DFT results

DyScZn2Ga2 (space group P3m1) was studied in PBEsol, where its volumetric mass density equals 7.32 g/cc and its DOS(EF) equals 0.18 per eV per atom.

Na2ZnPbSn4 (space group #1) was studied in r2SCAN, where its volumetric mass density equals 5.66 g/cc, its decomposition energy ΔEd (compound minus competing phases) equals 24 meV atom⁻¹, its cohesive energy (E_coh) equals 2.58 eV/atom and its DOS(EF) equals 0.02 per eV per atom.

Ba2MgP2 (space group Pnma) was studied in r2SCAN, where its volumetric mass density equals 3.85 g/cc, its decomposition energy ΔEd (compound minus competing phases) equals 84 meV atom⁻¹ and its cohesive energy (E_coh) equals 3.64 eV/atom.

Cs4BeBi2 (space group #166) was studied in r²SCAN+rVV10, where its volumetric mass density equals 4.44 g/cc and its cohesive energy (E_coh) equals 2.16 eV/atom.

Ag2ZnSiTe4 (space group #121) was studied in r2SCAN, where its volumetric mass density equals 5.68 g/cc, its decomposition energy ΔEd (compound minus competing phases) equals 26 meV atom⁻¹ and its cohesive energy (E_coh) equals 2.82 eV/atom.

Within r2SCAN, KZn13 (space group #226) is found to have a volumetric mass density of 6.59 g/cc, a decomposition energy ΔEd (compound minus competing phases) of -47 meV atom⁻¹, a cohesive energy (E_coh) of 1.53 eV/atom and a DOS(EF) of 0.12 per eV per atom.

Ta16B15 (space group #63) was studied in r2SCAN, where its volumetric mass density equals 14.29 g/cc, its decomposition energy ΔEd (compound minus competing phases) equals 4 meV atom⁻¹, its cohesive energy (E_coh) equals 7.96 eV/atom and its DOS(EF) equals 0.19 per eV per atom.

Ca4RuSi (space group #8) was studied in r2SCAN, where its volumetric mass density equals 2.62 g/cc and its cohesive energy (E_coh) equals 3.47 eV/atom.

chalcopyrite silver indium telluride was studied in r²SCAN+rVV10, where its volumetric mass density equals 5.93 g/cc, its decomposition energy ΔEd (compound minus competing phases) equals -20 meV atom⁻¹ and its cohesive energy (E_coh) equals 3.03 eV/atom. Experimentally, it has a density of 6.12 g/cm³ (chalcopyrite, X-ray) and a cohesive energy of 2.68 eV per atom (mass spectrometry).

PdSiSe (space group #29) was studied in r²SCAN+rVV10, where its volumetric mass density equals 6.69 g/cc, its decomposition energy ΔEd (compound minus competing phases) equals 119 meV atom⁻¹ and its cohesive energy (E_coh) equals 4.47 eV/atom.